Q: What does rev-vdW-DF2 give for the neutral point defect V<sub>Pd</sub> in Pd<sub>2</sub>NiTe<sub>6</sub> in P-31m (27-atom cell, chemical potentials of the pure elements) (remark: doubtful: it includes the strain energy of another functional's geometry)?
A: The formation energy is 1.4 eV.

Task: estimate the r2SCAN+D4 result for MgCd<sub>2</sub>Cl<sub>6</sub> in C2/m.
Answer: conduction-band effective mass 0.45 m0

Q: What does r2SCAN+D3(BJ) give for a sheet of BSe in R-3m (1 layer)?
A: The calculated E<sub>gap</sub> is 3.3 eV.

Task: estimate the DFT-PBEsol result for Ir<sub>3</sub>Ni in P4/mmm.
Answer: mean density of states in a window of roughly ±0.4 eV centred on E<sub>F</sub> 1.151 states/eV per atom